DFT results

Formula	Symmetry	System	Theory	Remark	Result
MnPtGe	P-6m2	(11-20) surface, 10.6 Å film	HSE	-	average DOS within approximately ±0.2 eV of the Fermi level 0.300 states/eV per atom; DOS spin polarization near E$_F$ -22.36 %; maximum site-projected spin moment 4.312 μB
Sc$_3$URe$_8$	P3m1, trigonal	-	GGA-PBEsol	-	average DOS within approximately ±0.4 eV of the Fermi level 1.124 states/eV per atom; DOS spin polarization near E$_F$ 10.57 %; maximum site-projected spin moment 0.826 μB
ilmenite-type CuVO$_3$	R-3, rhombohedral	Ag incorporated on the vanadium sublattice ($\mathrm{Ag_{V}}$), 1 in every 8 substituted	DD-PBE0	-	calculated widest gap in the density of states around E$_F$ 0.396 eV; calculated energy of the lowest unoccupied state relative to the highest occupied state 0.000 eV; total spin moment per cell 4 μB; maximum site-projected spin moment 0.459 μB
Y3Co	Pnma	-	GGA-PBEsol	-	formation energy per atom -0.14 eV/atom
ordered Si$_{0.5}$Ge$_{0.5}$	P-6m2, hexagonal	(0001) surface plane, 12.9-Å-thick slab passivated with hydrogen	LDA	-	IP 4.46 eV
Rh$_5$PtAl$_6$	C2/m, monoclinic	Sn incorporated on the Al sublattice (SnAl) (next to 6 Al, 1 Pt and 7 Rh), 1 in every 18 substituted	r²SCAN	-	average DOS within approximately ±0.4 eV of the Fermi level 0.296 states/eV per atom
yttrium iodide	R-3, rhombohedral	-	SCAN+rVV10	-	calculated electronic band gap 3.13 eV
Cd2HgS2Te	Imm2	(010) surface, 12.9 Å film	r²SCAN	-	specific surface energy 0.43 J/m2
SrRhGa$_6$	P4/mmm, tetragonal	neutral Ga vacancy (VGa) (9-fold site), 32 atoms per supercell, pure elements as reference	HSE	doubtful: it includes the strain energy of another functional's geometry	E$_{form}$ 1.79 eV
Y$_3$CBi	P6$_3$/mmc, hexagonal	(10-10) surface plane, film thickness 17.5 Å	GGA-PBEsol	-	calculated electronic band gap 0.00 eV
Ir$_5$Co	P-62m, hexagonal	(10-10) surface plane, film thickness 12.1 Å	GGA-PBEsol	not the ground state	specific surface energy 3.33 J/m2
Ni$_3$Te$_2$Se$_4$	C2/m, monoclinic	(110) surface plane, film thickness 14.4 Å	LDA	-	average DOS within approximately ±0.2 eV of the Fermi level 0.655 states/eV per atom
Hf$_2$RuZn	P4/mmm, tetragonal	(110) surface plane, film thickness 11.4 Å	r²SCAN	-	average DOS within approximately ±0.2 eV of the Fermi level 0.471 states/eV per atom
ZrFe$_3$Ge$_2$	P6$_3$/mmc, hexagonal	-	r²SCAN	-	average DOS within approximately ±0.4 eV of the Fermi level 0.648 states/eV per atom; DOS spin polarization near E$_F$ -12.65 %; maximum site-projected spin moment 2.827 μB
ordered AlP$_{0.2}$As$_{0.2}$Sb$_{0.6}$	Imm2, orthorhombic	(100) surface plane, film thickness 8.4 Å	r2SCAN+D3(BJ)	-	CBM depth below vacuum 4.14 eV
SrAu$_2$Ga$_2$Sn	P-3m1, trigonal	-	PET-OMat-S (machine-learned potential)	-	lowest ω$_{opt}$(Γ) (< 0 if imaginary) 17.97 cm^-1
Ru$_7$Ge$_2$Si$_5$	P4/mmm, tetragonal	Ga incorporated on the Si sublattice (GaSi) (site 2 of 3), x_Ga = 10%	TASK	-	average DOS within approximately ±0.4 eV of the Fermi level 0.144 states/eV per atom
SnGe$_2$SeTe$_2$	Cm, monoclinic	(010) surface plane, film thickness 4.2 Å	LAK	-	IP 4.50 eV
Rb$_2$PoCl$_6$	I4/m, tetragonal	(101) surface plane, film thickness 11.9 Å	HSE	-	average nearest-neighbor distance 2.773 Å; extent of the slab's atomic coordinates along the surface normal 9.060 Å; separation of the closest pair of atoms 2.580 Å
Ca5Ag	P4/mmm	(101) surface, 11.0 Å film	GAM	doubtful: it includes the strain energy of another functional's geometry	specific surface energy 0.85 J/m2
NiPt2Ag5	Cmmm	-	HSE	-	calculated electronic band gap 0.00 eV
MgHN	Ama2, orthorhombic	-	evGW0@r2SCAN	-	calculated widest gap in the density of states around E$_F$ 4.722 eV; calculated energy of the lowest unoccupied state relative to the highest occupied state 4.722 eV
Y$_2$Pt	Pnma, orthorhombic	(001) surface plane, film thickness 4.4 Å	PET-OMat-S (machine-learned potential)	-	specific surface energy 0.60 J/m2
Rb$_2$CdFCl$_3$	Immm, orthorhombic	Na incorporated on the Rb sublattice (NaRb), 1 in every 10 substituted	r²SCAN	-	energy of substitution 0.80 eV